Simulation summary

Formula  Space group  Case  Theory  Remark  Result
quartz (silicon dioxide)  P3_221  Si-site Cd, spin magnetic moments of 0 and 1 μB in charge states 0 and -1, respectively  HISS  it has rearranged away from the named sites; a lower electronic state was found; such values missed their lab check  E(q = 0, R_eq of q = -1) − E(q = 0, R_eq of q = 0) 3.77 eV; E(q = -1, R_eq of q = 0) − E(q = -1, R_eq of q = -1) 5.35 eV
bare Cu(111) surface  -  reaction [C5H7O2]* + HfCpCl3 → Cl* + [C5H7O2]Hf(C5H5)Cl2* (HfCpCl3 = trichloro(cyclopentadienyl)hafnium) at a full inhibitor layer of acetylacetone (enol) (bound by Hacac → C5H7O2* + ½ H2; 2.7 per nm²), 1.48 nm² surface unit cell, gas-phase pressure of 10 Pa  transition-state theory on r2SCAN+rVV10  not checked against measurements; from a constrained structure, not a true saddle; the top may be a constrained point on the way into the layer; with estimated vibrations  Arrhenius activation energy at 250 °C, relative to the adsorbed state 0.93 eV; log₁₀ of the Arrhenius prefactor for the surface reaction starting from the adsorbed state, in s⁻¹, at 250 °C 12.5; log10 of the rate constant from the adsorbed state in s⁻¹ at 250 °C 3.6; log10 of the probability of reaction per gas-surface collision at 250 °C -6.2
reaction [Fe(OH)(H2O)5]²⁺ ⇌ [Fe(OH)2(H2O)4]⁺ + H⁺ in aqueous solution  -  -  r2SCAN-D4/SMD//B3LYP-D4 with no outer waters and a literature proton hydration energy  the same calculation in ωB97M-V/SMD missed its lab check; the method's mean absolute error on like measurements is 4.0 log units  acidity constant pK_a at 25 °C 0.2
rhombohedral indium gallium zinc oxide  R3m  Si in an interstitial position  DD-RSH-CAM  the guest may have taken a host atom's site; this charge state isn't settled  nearest-neighbour Si–O distance, charge state +4 1.62 Å; nearest-neighbour Si–O distance, charge state +3 1.63 Å
(2×1)-reconstructed Si(100) surface with each dimer atom capped by one H  -  C atom (in C2H4O2; bonded to 3 H and C) of reacted acetic acid (inserted into a surface Si-Si bond), at a coverage of 0.85/nm²  r2SCAN on r2SCAN+rVV10 geometries  other products may be lower  ground-state q_Bader(C) 0.00 e; Bader charge on core-ionised C, counting the hole's positive charge -1.09 e; core-hole-induced increase in the adsorbate's Bader electron count (overestimates CT) 0.22
orthorhombic nickel monosilicide  Pnma  Si-site Sb  r2SCAN  not checked against measurements  formation energy above that of the most favorable Sb site, at the Ni-rich extreme where the formation energy of a native defect falls to zero 0.00 eV; formation energy above that of the most favorable Sb site, at the Si-rich extreme where the formation energy of a native defect falls to zero 0.00 eV; ΔE_f relative to the most stable Sb site (midpoint chemical potentials) 0.00 eV
Si0.5Ge0.5(100) (2×1) reconstruction with one H on each atom of the dimers  -  etch step (*Si)2GeF2 + HF(g) → (*Si)GeF3 + *SiH (HF breaking the Ge-Si back bond; once the site has reacted with 1 HF), starting geometry around one Ge atom: Ge-F bonds of 1.74 and 1.76 Å, Ge-Si bonds of 2.39 and 2.39 Å, in a cell of 1.22 nm²  r2SCAN+rVV10  this method missed its lab check on barriers; one random arrangement of the alloy  energy barrier from the adsorbed state 1.89 eV; relative energy of the transition state, with the separated reactants as zero 1.43 eV; transition-state energy relative to the final state, E_TS − E_FS 1.77 eV
TiN(111) covered by 2/3 ML O + 1/3 ML OH, both on the N sites that continue the bulk lattice  -  Si atom (in C6H19N2Si, which has no bond to the surface; bonded to 2 N and 2 C) of reacted SiMe2(NMe2)2 (turned into C6H19N2Si (with H from the slab, with no bond to the surface)), at a coverage of 1.08/nm²  r2SCAN ΔSCF on r2SCAN+rVV10 geometries  not checked against measurements; an idealized termination; other products may be lower  initial-state part of the Si 2p3/2 shift (relative to Si bonded to 2 N and 2 C in gaseous SiMe2(NMe2)2, after adding the adsorbate-free surface's work function) 2.06 eV